Simulation summary

| Formula | Symmetry | Theory | Volume per atom [Å³/atom] |
|---|---|---|---|
| Sc4Sb2BiP | P-3m1 | r2SCAN+SOC | 24.2 |
| TaWV₂C₄ | C2/m | PBEsol | 9.7 |